Crystal; Symmetry; System; Method; Result
Cs2CoSiO4; Cmc21; -; r2SCAN+U; "ρ 4.66 g/cc; energy above the convex hull of competing phases -28 meV atom⁻¹"
KPd₄Sn₂; I4/mcm; (110)-oriented surface; DFT (r2SCAN); non-dissociative CH₄ adsorption energy with the r2SCAN functional -0.11 eV
In2(CN2)3; R-3c; -; DFT (r2SCAN); volume per atom 14.1 Å³ per atom
CaSe₃; P-42₁m; -; hybrid DFT (HSE06); "calculated E_g^dir 2.05 eV; calculated E_gap with SO coupling 1.82 eV"